Calculated properties

AuBi₃ (P4/mmm, #123), 3 GPa
functional: PBEsol
a: 3.098 Å
cell length c: 11.97 Å
density: 11.91 g cm⁻³
mean nearest-neighbor separation: 2.830 Å
distance from bismuth to the closest atom in its first coordination shell: 2.740 Å
longest Bi–X distance (X = first-shell neighbor): 3.244 Å

Hf3TiSi8 (C222)
functional: PBE
a: 8.545 Å
lattice parameter b: 8.838 Å
cell length c: 4.995 Å
density: 7.114 g cm⁻³
mean nearest-neighbor separation: 2.607 Å
distance from hafnium to the closest atom in its first coordination shell: 2.655 Å